DFT results

a-Ga-Zn-O (cation ratio Ga:Zn = 1:5), O atom (bonded to 4 Zn; 3.60 Å from the defect) at interstitial H (charge -1; as a hydroxyl; nearest metals Zn at 2.5 Å, Zn at 2.5 Å, Zn at 2.6 Å, Zn at 2.6 Å and Zn at 2.9 Å) / DFT (r2SCAN) (remark: not checked against measurements; a learned potential made the glass; it may ionize in a larger cell; metals trap two of the electrons, and in HSE06 such forms are almost never as stable as charge +1; includes a lasting rearrangement of the glass; without the cell's charged background, about 0.2 eV higher per unit of positive charge; with the core hole its sign may differ) / O 1s BE shift (initial state only) vs. mean O BE of the defect-free film: -0.05 eV / initial-state O 1s core-level binding energy shift relative to the same atom in the defect-free structure: -0.19 eV
cubic BN, Mg atom occupying a B lattice site, charge 0, spin 1/2, about C3v symmetry, nucleus: N with 3 B at 1.50 to 1.51 Å and 1 Mg at 1.82 Å, 3.02 Å from the atom with the most spin, mean of 3 alike / r²SCAN on HSE06 geometries (remark: in a test radical the isotropic part was over 25% off the all-electron value) / ¹⁴N Fermi contact hyperfine constant: 1.43 MHz / nitrogen-14 anisotropic hyperfine parameter (A∥ − a)/2: 1.99 MHz